Simulation summary

| compound | case | theory | remark | ⁶⁷Zn isotropic hf coupling [MHz] | principal ⁶⁷Zn hyperfine coupling constant of smallest magnitude [MHz] | ⁶⁷Zn hyperfine principal value (intermediate in magnitude) [MHz] | largest-magnitude principal component of the zinc-67 hyperfine interaction [MHz] |
|---|---|---|---|---|---|---|---|
| low-density a-InGaZnO4 (ρ = 5.24 g/cm³) | Zn atom (neighbours O at 1.88 and 2.19 Å; H at 1.68 Å; nearest metal Ga at 2.54 Å; 1.68 Å from the defect) at an O vacancy holding one H (charge 0; as H on metal; the missing O was bonded to 1 In and 2 Zn; nearest metals Zn at 1.9 Å, In at 2.4 Å, Zn at 2.9 Å, Ga at 3.1 Å and Ga at 3.4 Å) | r2SCAN | not checked against measurements; a learned potential made the glass; the structure isn't a minimum in HSE06; the isotropic part lacks core polarization; this form is never the stable one in HSE06 | 330 | 314 | 318 | 357 |